When AlMe2Cl adsorbed on bare amorphous InGaZnO4 (associative (non-dissociative) adsorption at 0.86 nm⁻²) is calculated with r2SCAN+rVV10 (remark: not checked against measurements; one small patch, and a learned potential made the glass; counts from the monomer, though the vapour can be largely dimers; at best metastable, as a reacted form is lower in r2SCAN+rVV10), the E_ads (negative for stable adsorption) is -3.03 eV.
We ran r2SCAN meta-GGA on a freestanding [111]-oriented nanowire, 0.56 nm in diameter, of RuSi (space group #221) (modeled as a periodic Ru5Si5 cell of 10 atoms) (remark: magnetic here, unlike the bulk, perhaps spuriously) and found that its mean change in bond length after relaxation, relative to the as-cut structure is -1.2 % and its maximum transverse internuclear separation d_max in the wire is 4.5 Å.
We ran HSE06 (partly with r2SCAN force constants) + T-matrix and Boltzmann transport on fluorine on the carbon site in 4H-SiC (4H, C(h) site, q = +1, F off-center, no phonon–carrier scattering, orientational average) (remark: the same calculation in r2SCAN missed its lab check on dopants that give free carriers; the defect's scattering is probably a little low; from a small supercell, whose images affect the defect strongly) and found that its critical defect concentration for a 10% drop in κL at 300 K is 1.8e+18 cm⁻³ and its critical defect concentration for a 50% drop in κL at 300 K is 3.8e+19 cm⁻³.
We ran one-shot HSE06 on r2SCAN+rVV10 orbitals and geometries on a free-standing (111) film of 3 cation layers cut from monoclinic (P21/c) Hf0.5Zr0.5O2 (Hf and Zr in alternate planes, with 4 × (O replaced by 2 F) on each face per 49 Å² cell) (remark: not checked against measurements; the k-mesh can miss a band edge) and found that its energy from the valence band maximum to the vacuum level (average of both surfaces) is 10.84 eV, its Eea averaged over the two sides is 4.85 eV and its theoretical Eg (counting any surface states) is 5.99 eV.